Computed values

## ordered Hf0.5Ti0.5Si2 (P21/m), neutral antisite hafnium on the titanium sublattice, 24-atom simulation cell, with respect to the elemental phases
r2SCAN meta-GGA results
remark: doubtful: it includes the strain energy of another functional's geometry
defect formation enthalpy ΔHf: 0.08 eV

## BiSb5Se9, 2D sheet
HSE06 hybrid DFT results
remark: doubtful: it includes the strain energy of another functional's geometry
mixing enthalpy ΔH_mix with respect to Sb2Se3 and Bi2Se3 in the same 2D structure: -1.086 meV per atom